Formula & Symmetry & Case & Theory & Remark & Result \\
\hline
Ba2SrZr2SnO9 & P3m1 & at p = 16 GPa & HSE06@PBE & - & computed Eg 6.06 eV \\
Ti4AgCu3 & Amm2 & +1% (001) biaxial strain & DFT (PBEsol) & - & cell parameter a 3.142 Å; unit cell dimension b 6.314 Å; c-axis lattice parameter 11.77 Å; density ρ 6.967 g/cm3; average distance from each atom to its closest neighbor 2.604 Å; shortest Ag nearest-neighbour distance 2.672 Å \\
Sb4Se3S3 & Pmn2_1 & -2.4% (010) biaxial strain & PET-MAD-S 1.6+D3(BJ) (machine-learned potential) & - & strain energy per atom 6.274 meV atom⁻¹; mean biaxial stress (tension positive) -1.590 GPa \\
Mo2Ni & Fm-3m & - & DFT-LDA & - & mean atomic volume 15.0 Å^3/atom \\
Pb2CuIn & P4/mmm & - & TPSS & doubtful: it includes the strain energy of another functional's geometry & enthalpy of formation 0.26 eV atom⁻¹ \\
Nb3AsP2 & Imm2 & [100] axis strained by +2%, remaining dimensions unchanged & DFT (PBE) & - & strain energy per atom 5.902 meV atom⁻¹; tension-positive uniaxial stress 5.908 GPa \\
Ta2NbCrN4 & P3m1 & +3.6% biaxial strain in the (0001) plane & DFT (PBE) & doubtful & strain perpendicular to the (0001) plane -4.236 % \\
NbSeTe & P3m1 & - & PBE+D3(BJ) & - & energy relative to the P-6m2 ordering with 35% unlike pairs -0.800 meV atom⁻¹ \\